DFT results

At the PET-OMat-S (machine-learned potential) level, a BaCoRhGe2(100) slab (I-4m2) (8.1 Å thick film) shows a specific surface energy of 0.96 J m⁻². At the MACE-MPA-0 (machine-learned potential) level, a Fe2GeO5(010) slab (Cmcm) (9.8 Å thick film) shows a specific surface energy of 0.92 J m⁻².